Ca4Ir4RuAu3 (No. 10) was studied in DFT-r2SCAN, where its bulk modulus B equals 137 GPa.
Within PET-OMat-S (machine-learned potential), Mg5SSe4 (No. 71) is found to have a bulk modulus B of 63 GPa.
Sc2IrPt3 (R-3m) was studied in DFT-PBEsol, where its bulk modulus B equals 210 GPa.
Within PET-OMat-S (machine-learned potential), MgVCo2 (No. 123) is found to have a bulk modulus B of 127 GPa.
Within DFT-r2SCAN, K4Cu2AsSb (No. 38) is found to have a bulk modulus B of 22 GPa.
Within SevenNet-0 (machine-learned potential), CuGaBr4 (I-4) is found to have a bulk modulus B of 6 GPa.
Within MACE-MPA-0 (machine-learned potential), RuIr2Si2 (No. 164) is found to have a bulk modulus B of 237 GPa.
Within DFT-PBEsol, La2RhPtP2 (No. 187) is found to have a bulk modulus B of 127 GPa.
Pt3Cu4 (I4/mmm) was studied in DFT-PBEsol, where its bulk modulus B equals 214 GPa.
BaScAuTe3 (Cmcm) was studied in DFT-PBEsol, where its bulk modulus B equals 44 GPa.
zinc-blende aluminum nitride was studied in PET-OMat-S (machine-learned potential), where its bulk modulus B equals 190 GPa. Experimentally, AlN (P63mc) has a bulk modulus of 201 GPa.
Ta4VMn5 (No. 123) was studied in DFT-PBEsol, where its bulk modulus B equals 258 GPa.
barium zincate (No. 152) was studied in DFT-PBEsol, where its bulk modulus B equals 93 GPa.
Within DFT-r2SCAN, strontium yttrium oxide (No. 63) is found to have a bulk modulus B of 129 GPa.
Within DFT-r2SCAN, ZrTaCoSi2 (I-4m2) is found to have a bulk modulus B of 166 GPa.
Cs2Rb4Au6SbAs3 (No. 6) was studied in PET-MAD-S 1.6 (machine-learned potential), where its bulk modulus B equals 21 GPa.
Within MACE-MPA-0 (machine-learned potential), Co2AgCu2 (P3m1) is found to have a bulk modulus B of 132 GPa.
YScAuAg (No. 216) was studied in PET-MAD-S 1.6 (machine-learned potential), where its bulk modulus B equals 84 GPa.
NbTa4Mo4 (Imm2) was studied in DFT-PBEsol, where its bulk modulus B equals 235 GPa.
MgZnSe2 (No. 6) was studied in PET-OMat-S+D3(BJ) (machine-learned potential), where its bulk modulus B equals 55 GPa.
Y5PtAu4 (No. 123) was studied in MACE-MPA-0 (machine-learned potential), where its bulk modulus B equals 87 GPa.
ZnCuO2 (No. 123) was studied in vdW-DF-C09 (remark: doubtful: the differences between the cells may be largely numerical noise or rounding), where its bulk modulus B equals 210 GPa.
Within DFT-HSE06, BaCaAsP (No. 156) is found to have a bulk modulus B of 44 GPa.
Within MACE-MPA-0 (machine-learned potential), Ba2Cu3BiO6 (P4/mmm) is found to have a bulk modulus B of 68 GPa.